Simulation summary

| Compound | Space group | System | Theory | Result |
|---|---|---|---|---|
| Hf2CAs | P6_3/mmc | on the lattice of Hf2CSb | HSE06 hybrid DFT | density of states within about 0.2 eV of the Fermi energy 0.490 states/eV per atom; isotropic shear modulus μ (Hill approximation) 51.20 GPa; polycrystalline Young's modulus (Hill) 132.4 GPa; second-order elastic constant C11 178.5 GPa; second-order elastic constant C12 98.02 GPa; second-order elastic constant C13 75.78 GPa |
| LaCuCoP2 | I-4m2 | - | PBEsol+SOC | density of states within about 0.2 eV of the Fermi energy 0.505 states/eV per atom |
| Ca2Fe2Sn2C (calcium iron tin carbide) | C2/m | on the lattice of Ca2Fe2Ge2C | TM | density of states within about 0.2 eV of the Fermi energy 0.454 states/eV per atom |
| Nb2RhIrBa2F2 | P-4m2 | - | r2SCAN meta-GGA | density of states within about 0.2 eV of the Fermi energy 0.914 states/eV per atom |